Simulation summary

1. manganese(II) selenide (MnSe) (R$\bar{3}$m), +1.5% biaxial strain in the (0001) plane: DFT-PBEsol magnetic moment 0.00 μ_B/atom
2. VGaCsO$_{4}$ (Imm2): PBE+U magnetic moment 0.00 μ_B/atom
3. CrSc$_{2}$SiN$_{4}$ (P$\bar{6}$m2): DFT-PBE magnetic moment 0.41 μ_B/atom
4. NiMnPtPdCo$_{2}$Fe$_{2}$ (R3m): WC magnetic moment 1.72 μ_B/atom